Calculated properties

1. LiRhS2 in P-3m1: Boltzmann equation in r²SCAN r2SCAN direction-averaged lattice thermal conductivity κL at room temperature 10.4 W m-1 K-1
2. IrPS in Pmn21, temperature: 300: Boltzmann equation in r²SCAN r2SCAN direction-averaged lattice thermal conductivity κL at room temperature 52.9 W m-1 K-1
3. LiP in P2_1/c, temperature: 300: Boltzmann equation in r²SCAN r2SCAN direction-averaged lattice thermal conductivity κL at room temperature 2.1 W m-1 K-1, lattice thermal conductivity along the least conductive direction at room temperature (BTE, r2SCAN) 1.47 W m-1 K-1, anisotropy factor κ_lat(max)/κ_lat(min) at room temperature from the BTE with the r2SCAN meta-GGA 2.02, mean phonon Γ/ω (r2SCAN, 300 K) 4.7 %, coherence fraction κC/(κP + κC) at room temperature from r2SCAN BTE calculations 20 %
4. Rh2S3 in R-3c, temperature: 300: Boltzmann equation in r²SCAN r2SCAN direction-averaged lattice thermal conductivity κL at room temperature 25.8 W m-1 K-1
5. Rb2PoO3 in P21/c, temperature: 300: Boltzmann equation in r²SCAN r2SCAN direction-averaged lattice thermal conductivity κL at room temperature 0.94 W m-1 K-1, lattice thermal conductivity along the least conductive direction at room temperature (BTE, r2SCAN) 0.77 W m-1 K-1, anisotropy factor κ_lat(max)/κ_lat(min) at room temperature from the BTE with the r2SCAN meta-GGA 1.38, average relative linewidth ⟨Γ/ω⟩ at room temperature from the r2SCAN phonon Boltzmann equation 4.9 %, coherence fraction κC/(κP + κC) at room temperature from r2SCAN BTE calculations 20 %
6. ZnICl in I2_12_12_1: Boltzmann equation in r²SCAN r2SCAN direction-averaged lattice thermal conductivity κL at room temperature 0.48 W m-1 K-1
7. LiLaO2 in P2_1/c: Boltzmann equation in r²SCAN r2SCAN direction-averaged lattice thermal conductivity κL at room temperature 2.62 W m-1 K-1
8. half-Heusler TiIrSb, temperature: 300: Boltzmann equation in r²SCAN r2SCAN direction-averaged lattice thermal conductivity κL at room temperature 22.6 W m-1 K-1
9. BaSeO4 in I4_1/a, temperature: 300: Boltzmann equation in r²SCAN r2SCAN direction-averaged lattice thermal conductivity κL at room temperature 1.35 W m-1 K-1, lattice thermal conductivity along the least conductive direction at room temperature (BTE, r2SCAN) 1.13 W m-1 K-1, anisotropy factor κ_lat(max)/κ_lat(min) at room temperature from the BTE with the r2SCAN meta-GGA 1.30, average relative linewidth ⟨Γ/ω⟩ at room temperature from the r2SCAN phonon Boltzmann equation 4.7 %, coherence fraction κC/(κP + κC) at room temperature from r2SCAN BTE calculations 21 %
10. Na4MgCr3O12 in I-4, temperature: 300: Boltzmann equation in r²SCAN r2SCAN direction-averaged lattice thermal conductivity κL at room temperature 0.89 W m-1 K-1, lattice thermal conductivity along the least conductive direction at room temperature (BTE, r2SCAN) 0.64 W m-1 K-1, anisotropy factor κ_lat(max)/κ_lat(min) at room temperature from the BTE with the r2SCAN meta-GGA 1.57, average relative linewidth ⟨Γ/ω⟩ at room temperature from the r2SCAN phonon Boltzmann equation 7.6 %, coherence fraction κC/(κP + κC) at room temperature from r2SCAN BTE calculations 69 %
11. RbCdSb in P2_13, temperature: 300: Boltzmann equation in r²SCAN r2SCAN direction-averaged lattice thermal conductivity κL at room temperature 0.68 W m-1 K-1
12. chalcopyrite CuGaTe2 in I-42d, temperature: 300: Boltzmann equation in r²SCAN r2SCAN direction-averaged lattice thermal conductivity κL at room temperature 11.8 W m-1 K-1, lattice thermal conductivity along the least conductive direction at room temperature (BTE, r2SCAN) 11.70 W m-1 K-1, anisotropy factor κ_lat(max)/κ_lat(min) at room temperature from the BTE with the r2SCAN meta-GGA 1.01, average relative linewidth ⟨Γ/ω⟩ at room temperature from the r2SCAN phonon Boltzmann equation 1.0 %, coherence fraction κC/(κP + κC) at room temperature from r2SCAN BTE calculations 1 %; vs observed: thermal conductivity 0.064 W/(cm K) (chalcopyrite)
13. ThNiGe in F-43m, temperature: 300: Boltzmann equation in r²SCAN r2SCAN direction-averaged lattice thermal conductivity κL at room temperature 2.66 W m-1 K-1
14. CuGa2Ge2P5 in C2, temperature: 300: Boltzmann equation in r²SCAN r2SCAN direction-averaged lattice thermal conductivity κL at room temperature 44.9 W m-1 K-1
15. Li3PS4 in Pmn2_1, temperature: 300: Boltzmann equation in r²SCAN r2SCAN direction-averaged lattice thermal conductivity κL at room temperature 4.62 W m-1 K-1, lattice thermal conductivity along the least conductive direction at room temperature (BTE, r2SCAN) 3.79 W m-1 K-1, anisotropy factor κ_lat(max)/κ_lat(min) at room temperature from the BTE with the r2SCAN meta-GGA 1.46, average relative linewidth ⟨Γ/ω⟩ at room temperature from the r2SCAN phonon Boltzmann equation 2.0 %, coherence fraction κC/(κP + κC) at room temperature from r2SCAN BTE calculations 4 %
16. SrTm2UO7 in Cmcm, temperature: 300: Boltzmann equation in r²SCAN r2SCAN direction-averaged lattice thermal conductivity κL at room temperature 2.52 W m-1 K-1, lattice thermal conductivity along the least conductive direction at room temperature (BTE, r2SCAN) 2.33 W m-1 K-1, anisotropy factor κ_lat(max)/κ_lat(min) at room temperature from the BTE with the r2SCAN meta-GGA 1.15, mean phonon Γ/ω (r2SCAN, 300 K) 4.1 %, coherence fraction κC/(κP + κC) at room temperature from r2SCAN BTE calculations 19 %
17. La2AlRhO6 in R-3, temperature: 300: Boltzmann equation in r²SCAN r2SCAN direction-averaged lattice thermal conductivity κL at room temperature 2.84 W m-1 K-1
18. NdTaO4 in P2_1/c, temperature: 300: Boltzmann equation in r²SCAN r2SCAN direction-averaged lattice thermal conductivity κL at room temperature 3.07 W m-1 K-1, lattice thermal conductivity along the least conductive direction at room temperature (BTE, r2SCAN) 2.01 W m-1 K-1, anisotropy factor κ_lat(max)/κ_lat(min) at room temperature from the BTE with the r2SCAN meta-GGA 1.96, mean phonon Γ/ω (r2SCAN, 300 K) 2.7 %, coherence fraction κC/(κP + κC) at room temperature from r2SCAN BTE calculations 17 %
19. WMoN4 in P-6m2, temperature: 300: Boltzmann equation in r²SCAN r2SCAN direction-averaged lattice thermal conductivity κL at room temperature 129.8 W m-1 K-1, lattice thermal conductivity along the least conductive direction at room temperature (BTE, r2SCAN) 96.77 W m-1 K-1, anisotropy factor κ_lat(max)/κ_lat(min) at room temperature from the BTE with the r2SCAN meta-GGA 1.51, average relative linewidth ⟨Γ/ω⟩ at room temperature from the r2SCAN phonon Boltzmann equation 0.2 %, coherence fraction κC/(κP + κC) at room temperature from r2SCAN BTE calculations 0.0 %
20. K3TmU3O12 in R-3m, temperature: 300: Boltzmann equation in r²SCAN r2SCAN direction-averaged lattice thermal conductivity κL at room temperature 3.01 W m-1 K-1, lattice thermal conductivity along the least conductive direction at room temperature (BTE, r2SCAN) 2.89 W m-1 K-1, anisotropy factor κ_lat(max)/κ_lat(min) at room temperature from the BTE with the r2SCAN meta-GGA 1.13, mean phonon Γ/ω (r2SCAN, 300 K) 4.1 %, coherence fraction κC/(κP + κC) at room temperature from r2SCAN BTE calculations 21 %
21. AlHfF7 in P2_1, temperature: 300: Boltzmann equation in r²SCAN r2SCAN direction-averaged lattice thermal conductivity κL at room temperature 4.8 W m-1 K-1, lattice thermal conductivity along the least conductive direction at room temperature (BTE, r2SCAN) 4.27 W m-1 K-1, anisotropy factor κ_lat(max)/κ_lat(min) at room temperature from the BTE with the r2SCAN meta-GGA 1.28, average relative linewidth ⟨Γ/ω⟩ at room temperature from the r2SCAN phonon Boltzmann equation 2.1 %, coherence fraction κC/(κP + κC) at room temperature from r2SCAN BTE calculations 10 %
22. 3R-CuRhO2, temperature: 300: Boltzmann equation in r²SCAN r2SCAN direction-averaged lattice thermal conductivity κL at room temperature 80.5 W m-1 K-1
23. zircon-type YAsO4 in I4_1/amd, temperature: 300: Boltzmann equation in r²SCAN r2SCAN direction-averaged lattice thermal conductivity κL at room temperature 13.4 W m-1 K-1, lattice thermal conductivity along the least conductive direction at room temperature (BTE, r2SCAN) 11.11 W m-1 K-1, anisotropy factor κ_lat(max)/κ_lat(min) at room temperature from the BTE with the r2SCAN meta-GGA 1.61, average relative linewidth ⟨Γ/ω⟩ at room temperature from the r2SCAN phonon Boltzmann equation 1.2 %, coherence fraction κC/(κP + κC) at room temperature from r2SCAN BTE calculations 3 %
24. AuScO2 in R-3m, temperature: 300: Boltzmann equation in r²SCAN r2SCAN direction-averaged lattice thermal conductivity κL at room temperature 17.6 W m-1 K-1, lattice thermal conductivity along the least conductive direction at room temperature (BTE, r2SCAN) 15.47 W m-1 K-1, anisotropy factor κ_lat(max)/κ_lat(min) at room temperature from the BTE with the r2SCAN meta-GGA 1.41, average relative linewidth ⟨Γ/ω⟩ at room temperature from the r2SCAN phonon Boltzmann equation 1.6 %, coherence fraction κC/(κP + κC) at room temperature from r2SCAN BTE calculations 1 %